First-principles data

At the PBEsol on HSE06 geometries level, the V_C–B_C center in 4H-SiC (4H polytype, charge 0, spin 1/2, on the quasi-cubic site of C and the quasi-cubic site of C, about C1 symmetry, nucleus: Si with 3 C at 1.85 to 1.91 Å, with the most spin) shows a local spin population from Voronoi analysis of 0.189 electrons.
At the DFT-r2SCAN level, interstitial C at the asymmetric 61.9° grain boundary (1 -5 5)/(-7 -1 1) (Σ17) in fluorite CoSi2 (site ranked 3 of 107 from the most stable by a learned potential, 0.99 solute atoms per nm²) (remark: may depend on the cell's size) shows a min. C-Si interatomic distance, d_min of 1.83 angstrom and a Voronoi cell volume of the C solute of 10.9 Å3.
According to r²SCAN-D4//ωB97X-D3(BJ), the gas-phase dissociative ionization e⁻ + dmp → (CH3)2NCH2CH2CH + H⁺ + 2 e⁻ (parent molecule: 3-dimethylaminopropyl radical) (remark: not checked against measurements; a ground state's spin is unsure) has a thermodynamic threshold energy at 0 K of 18.09 eV.
At the HISS level, the F_O defect in a-In-Ga-O (In/Ga = 1/2) (averaged over sites, E_F = CBM, ½F2 and ½O2 references) (remark: a learned potential made the glass; not checked against measurements; some sites trap no further electrons) shows an E_f (q = +1) of -0.08 eV.